DFT results

AsLuMo6S7 (P1, #1) by r2SCAN → calculated E_gap 0.0 eV